Computed values

Ca3GaAs3 (calcium gallium arsenide) [Pnma, #62] / the study of doping limits (r²SCAN+rVV10, against HSE06's band edges) / n-type doping limit below the conduction-band bottom: -0.146 eV / p-type doping limit above the valence-band top: -0.30 eV
Ba3O6Se [C2/m, #12] / HSE06 / formation energy: -2.06 eV/atom